## InAl2P3 [Cc]
GW (G0W0@r²SCAN) results
theoretical electronic band gap: 2.51 eV

## monoclinic CaTlI3 [P21/m, No. 11], nanosheet, N = 3 layers
vdW-DF-cx results
hole conductivity effective mass (directional harmonic mean): 1.633 m0

## monoclinic K2Ag2ZrS4 [C2, No. 5], neutral zirconium on the silver site (site 1 of 2), 36-atom cell, chemical potentials of the pure elements
r2SCAN results
remark: doubtful: it includes the strain energy of another functional's geometry
formation energy E_f: -0.18 eV

## TiTa2Fe3 [P4/mmm]
r²SCAN+rVV10 results
remark: doubtful
near-Fermi-level density of states (DOS, window half-width ≈ 0.4 eV): 0.653 states/eV per atom
spin polarization near E_F: 42.48 %
largest atomic spin magnetic moment: 1.480 μB

## monoclinic Na3CrSiCO7 [P21/m, No. 11]
HISS results
volume: 11.4 Å³ per atom

## monoclinic Sc5NO5 [C2/m, No. 12], (100) surface plane, slab thickness = 9.4 Å
HSE06 results
workfunction: 2.45 eV

## triclinic Ga7As5Sb2 [P1, No. 1], neutral oxygen interstitial defect, periodic cell with 28 atoms
evGW0@r²SCAN results
theoretical max. energy gap near E_F: 1.143 eV
theoretical HOMO-LUMO gap: 1.143 eV

## rhombohedral FeCo3Ni [R3m, No. 160], ruthenium-on-iron substitution, 1 out of 7
SOGGA results
remark: doubtful: it includes the strain energy of another functional's geometry
ΔE_sub: 0.40 eV

## monoclinic Sc6As2Se3S [C2, No. 5]
PET-OMAD-S (machine-learned potential) results
G_Hill: 51.16 GPa
isotropic Young's modulus in the Voigt–Reuss–Hill (VRH) scheme: 128.6 GPa
highest zone-center phonon frequency of the computed cell: 299.9 1/cm
ΔE_mix vs. Immm Sc3AsSe2 and Immm Sc3AsS2: 1.663 meV/atom
Poisson's ratio (Voigt–Reuss–Hill average): 0.257
isotropic aggregate V_P: 5.624 km/s

## tetragonal Pt4GaSn [P4/mmm, No. 123], (101) surface plane, slab thickness = 13.7 Å
r²SCAN+SOC results
remark: doubtful: it includes the strain energy of another functional's geometry
E_surf: 1.23 J/m2

## SnGe [R-3m], Si substituting for Sn (next to 4 Ge), 1 in 16
PET-MAD-S 1.6 (machine-learned potential) results
ΔE_sub: 0.29 eV

## ScNiCu [Cmcm], (100) surface, 5.9 Å film
r2SCAN results
avg. NN distance r_NN: 2.478 angstrom
slab thickness between the outermost nuclei: 3.946 angstrom
min. internuclear distance: 2.428 angstrom

## orthorhombic In2BiSbO8 [Immm, No. 71]
RPA@r²SCAN results
ΔE_mix vs. Cmmm InBiO4 and Cmmm InSbO4: 2.48 meV/atom

## monoclinic CrMn2AuN [P2, No. 3], arsenic-on-gold substitution, 1 out of 6
PBEsol+DMFT results
max. long-lived d moment (PM state): 3.168 μB
largest instantaneous d-shell magnetic moment: 3.424 μB

## Cu3Au-type TiIr3, tungsten-on-iridium substitution, 1 out of 24
SevenNet-l3i5 (machine-learned potential) results
ΔE_sub: 0.80 eV

## tetragonal RhPt6Au [P4/mmm, No. 123], neutral platinum vacancy (next to 8 Pt and 4 Rh), periodic cell with 32 atoms
PBEsol results
near-Fermi-level density of states (DOS, window half-width ≈ 0.4 eV): 1.398 states/eV per atom

## monoclinic Ag4SiGeS6 [P21, No. 4]
PBEsol results
hole conductivity effective mass (directional harmonic mean): 1.854 m0

## tetragonal Sc2PdSi2 [P4/mbm, No. 127]
PBEsol results
remark: without LO-TO splitting
top zone-centre optical mode: 415 1/cm

## monoclinic Ba2SiTeS3 [Cc, No. 9]
r2SCAN results
remark: doubtful
hole conductivity effective mass (directional harmonic mean): 0.639 m0

## monoclinic BaH2O7Br2 [C2/c, No. 15]
HSE06 results
theoretical max. energy gap near E_F: 6.211 eV
theoretical HOMO-LUMO gap: 6.211 eV

## triclinic Sc2Hf3Co2 [P-1, No. 2]
r2SCAN results
theoretical electronic band gap: 0.00 eV

## tetragonal Ti3Co2Al [P4/mmm, No. 123]
EAM (force field) results
G_Hill: 38.10 GPa
isotropic Young's modulus in the Voigt–Reuss–Hill (VRH) scheme: 102.4 GPa
elastic stiffness constant C11: 159.9 GPa
elastic stiffness constant C12: 64.59 GPa
elastic stiffness constant C13: 101.8 GPa
elastic stiffness constant C33: 130.5 GPa

## TlSbO3 [R-3], neutral Sb interstitial, 30-atom cell, from the pure elements
PBEsol results
formation energy E_f: 2.46 eV

## tetragonal Ca2PdZn7 [P-4m2, No. 115], neutral boron interstitial defect, 30-atom cell, chemical potentials of the pure elements
r2SCAN results
remark: doubtful
formation energy E_f: 1.43 eV